DFT results

Cr3C2 (Cmcm), Ti substituting for Cr (site 2 of 2), 1 in 18 | HSE06 (remark: doubtful: the cell isn't fully relaxed) | substitution energy E_sub -2.46 eV
AuAg4 (I4/mmm), (110) surface, 6.1 Å film | LDA | work function Φ 4.66 eV
SrIr2As2 (No. 139) | LDA | electronic density of states near the Fermi level (within about 0.2 eV) 0.426 states/eV per atom
Ni4ZnO5, (001) thin film, ~7 Å slab cut parallel to {110} of the cubic parent structure, with Fe occupying the outermost Ni sites | PBEsol | magnetic moment 1.19 μ_B/atom
ScAg3As2O8 (No. 12), N-on-O substitution (site 1 of 3), 1/16 substitution | r²SCAN | substitution energy E_sub 4.46 eV
Ge3SeS2 (No. 46) | r2SCAN+rVV10 | crystallographic density Dx 4.516 g/cm^3 | mean NN distance 2.427 Å | unit cell dimension a 7.293 Å | b-axis length 8.909 Å | unit cell dimension c 8.171 Å | average distance d_avg from S to the 3 nearest atoms 2.468 Å
thortveitite-type scandium pyrogermanate, Pb-on-Sc substitution, 1/6 substitution | optB88-vdW (remark: doubtful: it includes the strain energy of another functional's geometry) | substitution energy E_sub 6.85 eV
InAlBP3 (010) (No. 44), d_slab = 9.2 Å | TASK | conduction band minimum below the vacuum level 4.80 eV
AuAg4In (100) (No. 65), d_slab = 8.2 Å | r²SCAN | calculated electronic band gap 0.00 eV
RuRh2Al3 (No. 123) | r²SCAN | unit cell dimension a 2.980 Å | unit cell dimension c 8.923 Å
K4BeP2 (11-20) (No. 166), d_slab = 8.3 Å | PBEsol | ionization potential (IP) 2.75 eV
LaRh2P2 (I4/mmm), (100) surface, 8.3 Å film | optB88-vdW | work function Φ 3.89 eV
WMoSi4C6 (No. 156), Bi-on-Si substitution (site 1 of 4), 1/16 substitution | PBEsol | electronic density of states near the Fermi level (within about 0.4 eV) 0.338 states/eV per atom
La3P2S (11-20) (No. 164), d_slab = 10.5 Å | WC | electronic density of states near the Fermi level (within about 0.2 eV) 0.247 states/eV per atom
IrAuSn4 (101) (No. 123), d_slab = 15.0 Å | HSE06 (remark: doubtful: it includes the strain energy of another functional's geometry) | surface energy per unit area 0.56 J/m2
CsMnCl3 (Pm-3m) | revPBE0 | calculated largest energy gap near the Fermi level 6.279 eV | calculated energy gap between occupied and unoccupied states 6.279 eV | largest atomic spin magnetic moment 4.506 μB
In3WO3F3 (No. 146) | r2SCANh | onset of the high-absorption region (α ≥ 10/μm) 2.882 eV | spectral reflectance at 589 nm 20.15 % | refractive index at 589 nm 2.629 | extinction coefficient at 589 nm 0.000 | refractive index at 193 nm 1.442 | extinction coefficient at 193 nm 0.977
YCoRuGe2 (No. 119) | rMGGAC | electronic density of states near the Fermi level (within about 0.2 eV) 0.403 states/eV per atom
Zn3V2O8 (R-3m) | r2SCAN+D3(BJ)-ATM | static relative permittivity 12.0
In2GaAlTe4 (100) (No. 121), d_slab = 12.4 Å | N12 | ionization potential (IP) 4.80 eV
Ga6P3As2Sb (Pm), neutral Ga vacancy (site 3 of 6), 24-atom cell, from the pure elements | r²SCAN | defect formation enthalpy ΔHf 3.23 eV
SrCaIn2Al2TeSe7 (P1) | PBEsol | formation enthalpy -1.04 eV/atom
Ca2RhIn8 (P4/mmm), neutral In vacancy (site 1 of 3), 33-atom cell | HSE06 | electronic density of states near the Fermi level (within about 0.4 eV) 0.359 states/eV per atom
Ca2Pt3Sb (No. 166), neutral Sb-on-Pt antisite, calculated in a cell of 24 atoms | optB88-vdW | electronic density of states near the Fermi level (within about 0.4 eV) 0.403 states/eV per atom